GeSe, Sb substituting for Se in a sheet, 1 in 18 | DFT-PBE | lattice constant a: 3.955 Å | b lattice parameter: 4.241 Å | z$_{max}$ − z$_{min}$ of the atomic positions: 3.166 Å | average distance from the dopant site to its 3 nearest neighbors: 2.798 Å | ΔA$_{atom}$/A$_{atom}$: -0.920 %
Ni$_3$Sc (space group Pm$\bar{3}$m), Co incorporated on the Ni sublattice, 16.7% Co | DFT-PBEsol | lattice constant a: 3.654 Å | average distance from the dopant site to its 12 nearest neighbors: 2.584 Å | change in average atomic volume: -0.016 %
As$_2$Ga$_2$InP (space group P3m1) | DFT-PBE | lattice constant a: 4.108 Å | lattice parameter c: 10.12 Å
wurtzite GeSi | DFT-r2SCAN | lattice constant a: 3.902 Å | lattice parameter c: 6.453 Å
Ir$_2$NiPdSi$_4$ (space group Pm) | DFT-PBE | lattice constant a: 5.456 Å | b lattice parameter: 3.417 Å | lattice parameter c: 6.066 Å | ρ: 9.720 g/cc | average nearest-neighbor distance ⟨d$_{NN}$⟩: 2.395 Å | average distance from Pd to its 10 nearest neighbors: 2.646 Å
NbVN2 (space group Pmm2), Sb substituting for Nb, 12.5% Sb | DFT-r2SCAN | lattice constant a: 2.792 Å | b lattice parameter: 2.868 Å | lattice parameter c: 4.934 Å | average distance from the dopant site to its 6 nearest neighbors: 2.307 Å | change in average atomic volume: 1.361 %
C$_8$Si$_7$Sn (space group Cm), P incorporated on the C sublattice (site 3 of 8), 1 in 16 | DFT-r2SCAN | lattice constant a: 21.52 Å | b lattice parameter: 3.174 Å | lattice parameter c: 5.510 Å | average distance from the dopant site to its 4 nearest neighbors: 2.194 Å | change in average atomic volume: 3.689 %
gamma-TiAl (space group P4/mmm) | DFT-PBEsol | lattice constant a: 2.796 Å | lattice parameter c: 4.037 Å [observed: TiAl (tetragonal P4/mmm): a = 2.831, c = 4.067 Å (phase in multiphase Ta-doped Ti-Al alloy, XRD Rietveld refinement)]
Hf$_3$O$_8$Zr (space group I$\bar{4}$2m) | DFT-PBE | lattice constant a: 5.101 Å | lattice parameter c: 10.47 Å
Al$_2$AsGa$_2$PSb$_2$ (space group Pm) | DFT-PBE | lattice constant a: 7.256 Å | b lattice parameter: 4.189 Å | lattice parameter c: 7.271 Å | interaxial angle β in the conventional cell: 109.3 deg
GeHfNbO$_8$Si (space group I$\bar{4}$m2), N incorporated on the O sublattice (next to 1 Si), 12.5% N | DFT (LDA) | lattice constant a: 6.519 Å | lattice parameter c: 6.061 Å | average distance from the impurity site to its closest neighbour: 1.686 Å | change in average atomic volume: -0.544 %
HfPt$_2$Se$_6$ (space group P$\bar{3}$m1) | PBE+D3(BJ) | lattice constant a: 3.736 Å | lattice parameter c: 16.03 Å
Na$_4$SSe (space group P4/mmm) | DFT-r2SCAN | lattice constant a: 4.681 Å | lattice parameter c: 6.642 Å | ρ: 2.316 g/cc | average nearest-neighbor distance ⟨d$_{NN}$⟩: 2.851 Å | minimum interatomic distance: 2.841 Å
HfO$_5$W (space group Pm) | DFT-r2SCAN | lattice constant a: 3.882 Å | b lattice parameter: 3.780 Å | lattice parameter c: 6.530 Å | interaxial angle β in the conventional cell: 97.95 deg
bcc Mo | DFT-PBE | lattice constant a: 3.159 Å | ρ: 10.10 g/cc | average nearest-neighbor distance ⟨d$_{NN}$⟩: 2.736 Å | minimum interatomic distance: 2.736 Å [observed: a = 3.147 Å (bcc, 293 K), density = 10.28 g/cm³ (bcc, 293 K)]
Mg5S4Te (space group R-3m) | DFT-PBEsol | lattice constant a: 3.767 Å | lattice parameter c: 46.23 Å | ρ: 3.308 g/cc | average nearest-neighbor distance ⟨d$_{NN}$⟩: 2.645 Å | minimum interatomic distance: 2.620 Å
BaO$_3$Zr (space group I4/mcm), Cl incorporated on the O sublattice (site 1 of 2), 8.33% Cl | DFT-PBE | lattice constant a: 5.993 Å | lattice parameter c: 8.940 Å | average distance from the dopant site to its 2 nearest neighbors: 2.475 Å | change in average atomic volume: 5.587 %
zinc-blende GaSb, Sn incorporated on the Ga sublattice, 1 in 16 | DFT-PBEsol | lattice constant a: 6.163 Å | average distance from the dopant site to its 4 nearest neighbors: 2.827 Å | change in average atomic volume: 2.395 %
GeO$_8$Si$_2$Sn (space group Pm), Al incorporated on the Si sublattice (site 1 of 2), 25% Al | DFT-r2SCAN | lattice constant a: 4.384 Å | b lattice parameter: 2.887 Å | lattice parameter c: 8.901 Å | average distance from the dopant site to its 6 nearest neighbors: 1.903 Å | change in average atomic volume: 1.942 %
CdZnGa4O8 (space group F-43m) | DFT-PBEsol | lattice constant a: 8.504 Å
Bi$_2$S$_3$Sb$_2$Te$_3$ (space group Cm) | PBE+D3(BJ) | lattice constant a: 19.41 Å | b lattice parameter: 4.141 Å | lattice parameter c: 7.169 Å | ρ: 6.612 g/cc | average nearest-neighbor distance ⟨d$_{NN}$⟩: 2.825 Å | interaxial angle β in the conventional cell: 96.29 deg
CLaLi$_3$Se (space group Cm), As incorporated on the Se sublattice, 1 in 4 | DFT-PBE | lattice constant a: 7.026 Å | b lattice parameter: 4.043 Å | lattice parameter c: 6.773 Å | average distance from the dopant site to its 7 nearest neighbors: 2.613 Å | change in average atomic volume: 0.181 %
AgNa$_3$O$_2$ (space group Ibam), Ca incorporated on the Na sublattice (site 2 of 2), 1 in 12 | DFT-r2SCAN | lattice constant a: 5.490 Å | b lattice parameter: 10.99 Å | lattice parameter c: 5.919 Å | average distance from the dopant site to its 4 nearest neighbors: 2.308 Å | change in average atomic volume: 3.118 %
AlO$_4$Ta (space group I$\bar{4}$m2) | DFT (LDA) | lattice constant a: 3.784 Å | lattice parameter c: 9.433 Å | ρ: 6.688 g/cc | average nearest-neighbor distance ⟨d$_{NN}$⟩: 1.919 Å | minimum interatomic distance: 1.905 Å [observed: AlO4Ta (alumotantite, Pbcn): density = 7.47 g/cm³]